When Rh2O3 [Pbcn] (at 300 K) is calculated with r2SCAN meta-GGA, the κ$_{L}$ is 49 W m-1 K-1, the isotopically pure lattice thermal conductivity is 49 W m-1 K-1, the lattice thermal conductivity at a grain size of 100 nm is 22 W m-1 K-1, the lattice component of thermal diffusivity is 17 mm²/s, the ρc_v is 2.92 MJ/(m³ K) and the specific-heat-weighted anharmonic phonon linewidth in percent of frequency is 0.39. When hexagonal Zr$_{6}$CoAs$_{2}$ [P$\bar{6}$2m] is calculated with r2SCAN meta-GGA, the cell volume per atom is 19 Å3/atom. We ran HSE06 hybrid DFT on the Zn 2p3/2 core level of 4H-ZnS and found that its binding energy relative to the valence band maximum is 1017.88 eV. When P2TeS6 [R3] is calculated with r2SCAN and r2SCAN+rVV10, the static dielectric constant is 23. We ran r2SCAN meta-GGA on hexagonal Gd$_{3}$AlVS$_{7}$ [P6$_{3}$] and found that its vibrational free energy at 50 K is 39 meV per atom, its vibrational free energy at 100 K is 36 meV per atom, its vibrational free energy at 200 K is 21 meV per atom, its vibrational free energy at 298 K is -5 meV per atom, its vibrational free energy at 600 K is -125 meV per atom and its vibrational free energy at 1000 K is -343 meV per atom. We ran r2SCAN+U on CuMnTeO6 [P42nm] (remark: without LO-TO splitting) and found that its maximum zone-center phonon frequency (no LO-TO splitting) is 698 1/cm. We ran r2SCAN meta-GGA on monoclinic Ba$_{3}$MoO$_{6}$ [C2/m] and found that its average energy of the polar longitudinal-optic modes is 58 meV. When dolomite-type SrSn(BO3)2 [R-3] (at 600 K) is calculated with r2SCAN meta-GGA, the lattice thermal conductivity along the a axis within a single 100 nm grain is 3.5 W m-1 K-1, the lattice thermal conductivity κ$_{L}$ of an individual 100 nm crystallite along the b axis is 3.5 W m-1 K-1 and the intragranular κ$_{lat}$ along the c axis (grain size 100 nm) is 2.0 W m-1 K-1. We ran r2SCAN meta-GGA on monoclinic Rb$_{2}$Ti$_{6}$O$_{13}$ [C2/m] (evaluated at temperature T = 300 K) and found that its phonon thermal conductivity along the a axis is 2.9 W m-1 K-1, its lattice thermal conductivity along the b axis is 5.7 W m-1 K-1 and its phonon thermal conductivity parallel to c is 3.7 W m-1 K-1. When tetragonal Li$_{2}$EuGeS$_{4}$ [I$\bar{4}$2m] is calculated with r2SCAN meta-GGA, the cell volume per atom is 21 Å3/atom. We ran r2SCAN+rVV10 and r2SCAN on monoclinic SrAs$_{2}$O$_{4}$ [C2] and found that its electron Fröhlich coupling constant is 4.03, its electron polaron binding energy is 223 meV, its hole polaron coupling constant (Froehlich alpha) is 5.12, its hole polaron stabilization energy is 296 meV and its average energy of the polar longitudinal-optic modes is 52 meV. We ran r2SCAN + SOC on holes in hexagonal Na$_{2}$Se$_{2}$ [P6$_{3}$/mmc] (remark: The undoped crystal's own electrons and holes change the coefficient by 10 μV/K or more up to 10¹⁸ per cm³ at 600 K and up to 10¹⁹ at 900 K, and the second set's often at heavier doping and lower temperature too. Those values, of which some even have their sign reversed, hang on the gap, and on giving electrons and holes the same relaxation time. r2SCAN usually makes a gap too narrow. HSE06 gives these bands a gap of 1.27 eV) and found that its peak thermoelectric power factor per relaxation time at 300 K is 14 ×10¹⁰ W/(m K² s), its peak thermoelectric power factor per relaxation time at 600 K is 38 ×10¹⁰ W/(m K² s) and its peak thermoelectric power factor per relaxation time at 900 K is 55 ×10¹⁰ W/(m K² s).